[SOGGA] HfTiGe₄ [C2/m]: theoretical band gap Eg = 0.00 eV
[r2SCAN+SOC] CsCl-type TiRu, Y incorporated on the Ru sublattice, 1 out of 16: DOS near EF (about ±0.4 eV) = 0.446 states/eV per atom
[DFT (LDA)] Ga₃N₂As [P3m1]: DOS near EF (about ±0.4 eV) = 0.109 states/eV per atom
[DFT (PBEsol)] LiCaSb (001) [Pnma], d_slab = 4.1 Å: mean NN distance = 2.813 angstrom, z_max − z_min of the slab's atomic positions = 2.839 angstrom, shortest interatomic contact = 2.718 angstrom
[PET-OMat-S (machine-learned potential)] Al₄Ti₃C₆ [R3̄m]: K0 = 191 GPa
[DFT (PBEsol)] NbAu₄ [R3̄m]: volume per atom = 17.1 Å3/atom
[HSE06+D3(BJ)] Pt3TeS5 [Cm], sheet, 1 layer (remark: doubtful: it includes the strain energy of another functional's geometry): formation energy = -0.31 eV atom⁻¹
[hybrid DFT (HSE06)] NaZr₂AsTe₂ (112̄0) [R3̄m], d_slab = 5.9 Å: theoretical band gap Eg = 0.00 eV
[hybrid DFT (HSE06)] MnFeAl [P4/nmm]: theoretical band gap Eg = 0.00 eV
[DFT (PBEsol)] EuZnSbF [P4/nmm]: magnetic moment per atom = 1.74 μB/atom
[DFT (PBEsol)] PbSi₄ [Imm2]: DOS near EF (about ±0.4 eV) = 0.105 states/eV per atom
[hybrid DFT (HSE06)] NbCr2S6 [C2/m]: maximum local spin moment = 2.965 μ_B